DFT results

## (1 1 0)-oriented CaTi2O4 surface (Cmcm)
DFT-r2SCAN results
surface energy: 1.37 J/m2

## (0 0 1)-oriented LaNi2Si2 surface (I4/mmm), NSP calculation
DFT-r2SCAN results
surface energy: 1.47 J/m2

## sodium lanthanum titanate (NaLaTi2O6) (Cmcm), (0 1 0) slab
DFT-r2SCAN results
surface energy: 1.11 J/m2

## (1 1 0)-oriented MgHg2ZnSe4 surface (I-4)
r2SCAN+rVV10 results
surface energy: 0.44 J/m2

## (2 1 3)-oriented LiCu2SbS4 surface (I-4)
r2SCAN+rVV10 results
remark: may be polar
surface energy: 0.58 J/m2

## tetragonal Mo5Si3 (I4/mcm), (112) surface
DFT-r2SCAN results
surface energy: 2.55 J/m2

## Y4Pt9Al24 (C2/m), (13-1) surface
DFT-r2SCAN results
surface energy: 1.63 J/m2

## (1 1 0)-oriented ZnAl2SiN4 surface (Pmc21)
DFT-r2SCAN results
surface energy: 2.44 J/m2

## (01-11)-oriented Ba2Pd3Ag8Cd6 surface (R-3m)
DFT-r2SCAN results
surface energy: 0.78 J/m2

## TlIn3P4 (I-42m), (110) surface
r2SCAN+rVV10 results
surface energy: 0.79 J/m2

## (11-20)-oriented Cu7Si6O18 surface (R3)
DFT-r2SCAN results
surface energy: 0.67 J/m2

## (2-1-13)-oriented Li2Mo3Te4 surface (R3)
r2SCAN+rVV10 results
surface energy: 0.51 J/m2

## (1 0 1)-oriented Ru4SnGe2Si surface (P1)
DFT-r2SCAN results
surface energy: 1.77 J/m2

## (0 1 1)-oriented ZrReN3 surface (Cmcm)
DFT-r2SCAN results
surface energy: 1.28 J/m2

## (01-14)-oriented RbSc3Th2Se6 surface (P-3m1)
DFT-r2SCAN results
surface energy: 0.50 J/m2

## (1 0 3)-oriented BaBe2N2 surface (I4/mcm)
r2SCAN+rVV10 results
surface energy: 1.13 J/m2

## (2 1 1)-oriented cubic cadmium selenide surface (F-43m)
DFT-r2SCAN results
surface energy: 0.50 J/m2

## (1 0 0)-oriented Ir4B3H surface (I4/mcm)
DFT-PBEsol results
remark: perhaps lowered by a distortion
surface energy: 0.37 J/m2

## calcium strontium orthosilicate (SrCaSiO4) (Pnma), (1 1 2) slab
DFT-r2SCAN results
surface energy: 1.04 J/m2

## (1 3 1)-oriented HfNiB2 surface (Cmcm), NSP calculation
DFT-r2SCAN results
surface energy: 2.64 J/m2

## Y3BiO7 (P-1), (1-12) surface
DFT-r2SCAN results
surface energy: 0.93 J/m2

## (11-20)-oriented Ni3Al2Si3 surface (R3m), NSP calculation
DFT-r2SCAN results
surface energy: 1.47 J/m2

## (0 1 1)-oriented GaAl3O6 surface (Pna21)
DFT-r2SCAN results
remark: may be polar
surface energy: 1.52 J/m2

## Rb3GdMgHfO6 (C2), (130) surface
DFT-r2SCAN results
surface energy: 0.66 J/m2